At the r2SCAN meta-GGA level, an O atom (neighbours Ga at 1.88 Å (which has 4 O), Zn at 1.98 Å (4 O), Zn at 2.15 Å (5 O), In at 2.23 Å (6 O)) in a-In–Ga–Zn–O with cation ratio In:Ga:Zn = 2:1:1 (pristine, quenched model 8) (remark: not checked against measurements; a learned potential made the glass) shows an O 1s binding energy shift in the initial-state approximation, relative to the O mean in the pristine film of -0.28 eV.
At the DD-PBE0 on HSE06 geometries level, Si-site Hf neighboring a missing N atom in beta-Si₃N₄ (charge 0, spin 1/2, on the N site with 3 Si at a mean 1.73 Å, about Cs symmetry, nucleus: Si with 3 N at 1.75 Å, 2.76 Å from the atom with the most spin) (remark: the isotropic part lacks core polarization) shows a ²⁹Si isotropic hyperfine coupling constant of -352 MHz and an A_dip(²⁹Si) (A∥ = A_iso + 2A_dip) of -23.5 MHz.
According to DFT (PBEsol), the band of the rock of CH3 bonded to C (mixed with the C-C stretch of CH3 bonded to C; the 3rd highest in wavenumber of 5 such; 4 modes per cell) at the reacting site after the step O-SiMe3* + [AlMe2(OiPr)]2 → O-Al2Me3(OiPr)2* + SiMe4 (earlier: SiMe3(NMe2) binds at O-H and loses NMe2 as HNMe2) on α-cristobalite SiO₂(101) with a single-silanol density of 4.9 nm⁻² (A_cell = 1.6 nm²) (remark: not checked against measurements; the product may have lower forms) has an infrared intensity per cell for polarization perpendicular to the surface of 23 km/mol.
At the r2SCAN+rVV10 level, a gain peak (mostly the symmetric N-H stretch of weakly hydrogen-bonded NH2 bonded to two Hf) in the infrared difference spectrum (after less before, reacting groups only, field normal to the surface, 20 cm-1 line width) of the step N-H* + HfCl4 → N-HfCl3* + HCl on m-HfO₂(001), aminated, with bridging NH₂ and bridging OH densities of 3.8 and 3.8 per nm² respectively (A_cell = 1.1 nm²) (remark: such values missed their lab check in r2SCAN+rVV10; the product may have lower forms) shows a band position (harmonic approximation) of 3447 cm-1.
At the DFT (PBEsol) level, Si at the Σ19 (331)[11̄0] symmetric tilt grain boundary in fcc Al (areal solute density 1.15 atoms/nm²) (remark: the same calculation in r2SCAN missed its lab check) shows a segregation energy at the most favorable segregation site, referenced to the lowest-energy bulk Al site (negative means segregation is favorable) of -0.26 eV.
According to LDA on r2SCAN+rVV10 geometries, a shorted capacitor of wurtzite Al0.67Sc0.33N (0001) between Mo(110) electrodes (8 cation planes thick, ordered alloy with zigzag chains of the rarer cation, bcc Mo strained to fit the film, single domain, with In in place of all the outermost cations at its top interface, at the bottom electrode) (remark: the same calculation in r2SCAN+rVV10 missed its lab check; an interface reacted; includes any change in the interface's bonding) has a ΔφBn on switching P from pointing toward the electrode to pointing away from it of -0.42 eV.
According to RPBE on rescaled rev-vdW-DF2 geometries, Sc in place of one Cu atom 3.5 Å below the Al-terminated θ-CuAl2(001) surface (Sc relaxes off the site) (remark: the same calculation in rev-vdW-DF2 missed its lab check on pure metals; in this small cell a structure with slid planes lies lower) has a substitutional energy of Sc at the Cu site (μ_Sc and μ_Cu from the pure solids) of 1.25 eV.
At the PBEsol + non-self-consistent spin-orbit coupling on rescaled r2SCAN geometries level, a free-standing 3.12 nm thick (111) film of Al₂Au (Fm3̄m) (27-atomic-layer slab, Al-terminated on both sides, unrelaxed spacing of 0.87 Å to the subsurface Au layer) shows a DOS at EF of 0.454 states/(eV atom).
At the HSE06-D3//r2SCAN+rVV10 level, SiHMe3 adsorbed on hydroxylated wurtzite ZnO(0001), with 5.6 bridging OH per nm² (coverage 0.92 per nm², reacted: split into SiC3H9 (on O) and H (on Zn), 1 Si-H bond opened) (remark: not checked against measurements; the slab has an unscreened polarization field; other products may be lower) shows an E_ads for reactive adsorption from the gas phase (negative if exothermic) of -1.70 eV.
At the DFT (PBEsol) level, tetragonal (P42/nmc) Hf₀.₅Zr₀.₅O₂ with N on 3.12% and F on 3.12% of the anion sites (cell and ions relaxed to zero stress, single Hf₁₆Zr₁₆O₆₀N₂F₂ SQS cell) (remark: not checked against measurements; the tetragonal cell is distorted, and is tetragonal only on average) shows a theoretical bandgap (counting any defect levels) of 3.85 eV.
At the HSE06 hybrid DFT level, Mg-site Ga neighboring a missing Mg atom in B1 MgO (charge +1, spin 1, about C2v symmetry, nucleus: Ga with 6 O at 1.97 to 2.10 Å, part of the defect, 3.57 Å from the atom with the most spin) (remark: the isotropic part lacks core polarization) shows an isotropic hf interaction constant a of ⁶⁹Ga of -2.38 MHz and a ⁶⁹Ga anisotropic hyperfine parameter b (A∥ = a + 2b) of 0.22 MHz.
According to HSE06 on r2SCAN geometries, an O atom (bonded to 3 Ga; 2.87 Å from the defect) at interstitial H (charge -1; as a hydroxyl; nearest metals Zn at 2.5 Å, Ga at 2.5 Å, Ga at 2.5 Å, Ga at 2.6 Å and Ga at 2.8 Å) in amorphous Ga-Zn-O with Ga:Zn = 5:1 (remark: such values missed their lab check; a learned potential made the glass; metals trap two of the electrons; includes a lasting rearrangement of the glass) has a ¹⁷O quadrupole coupling C_Q (eQV_zz/h) of 5.41 MHz.